Computed values

r2SCAN+SOC predicts that triclinic Pd3Pt5In4 in P-1 has a DOS near EF (about ±0.4 eV) of 0.334 states/eV per atom. TM gives monoclinic Ca3NbO4 in P2/c a DOS near EF (about ±0.4 eV) of 0.177 states/eV per atom. LDA+U gives orthorhombic BaCd3O4 in Cmmm a DOS near EF (about ±0.4 eV) of 0.137 states/eV per atom. HISS predicts that cubic In4As3N in Pm-3m has a DOS near EF (about ±0.4 eV) of 0.358 states/eV per atom and a highest Gamma-point phonon wavenumber of the calculated cell of 213.2 cm⁻¹. HSE predicts that cubic Al4P3N in Pm-3m has a DOS near EF (about ±0.4 eV) of 0.188 states/eV per atom, a G_Hill of 83.36 GPa, a Young's modulus E in the Hill approximation of 206.8 GPa, a highest Gamma-point phonon wavenumber of the calculated cell of 406.7 cm⁻¹, a Voigt-Reuss-Hill Poisson ratio ν_VRH of 0.241 and a speed of sound (longitudinal, polycrystalline) of 8.813 km/s. GGA-PBEsol gives rhombohedral Ga2Al5P4Bi3 in R3m a DOS near EF (about ±0.4 eV) of 0.144 states/eV per atom, a G_Hill of 28.32 GPa, a Young's modulus E in the Hill approximation of 73.17 GPa, an elastic stiffness constant C11 of 98.58 GPa, an elastic stiffness constant C12 of 40.57 GPa and an elastic stiffness constant C13 of 32.59 GPa. LDA gives TaNb3Rh4In2 in Amm2 a DOS near EF (about ±0.4 eV) of 0.808 states/eV per atom. r2SCAN+SOC gives monoclinic ordered V5In0.5Ga0.5 in C2/m a DOS near EF (about ±0.4 eV) of 0.902 states/eV per atom.